Simulation summary

r2SCAN meta-GGA gives PbTe2 (Pnnm) a lattice parameter a of 6.220 angstrom, a b-axis length of 7.925 angstrom, a unit cell dimension c of 4.814 angstrom, a calculated density of 6.471 g/cm3, a mean distance to the closest neighbouring atom of 2.923 angstrom and a shortest interatomic contact of 2.756 angstrom. r2SCAN meta-GGA gives the (110) surface of MnCo5 (P4/mmm) (5.2 Å film) an electronic density of states near the Fermi level (within about 0.2 eV) of 0.576 states/eV per atom, a spin polarization P close to the Fermi level of -63.05 % and a maximum local spin moment of 4.086 μ_B. r2SCAN meta-GGA predicts that a (110)-oriented Mn1 Ti1 V1 W1 surface (F-43m) (6.4 Å slab) has a vacuum work function of 4.70 eV. r2SCAN meta-GGA predicts that a neutral H vacancy in H2NiSeO5 (C2/c) (36-atom cell) has a calculated width of the largest electronic gap close to EF of 1.675 eV and a calculated electronic gap between occupied and empty levels of 0.304 eV.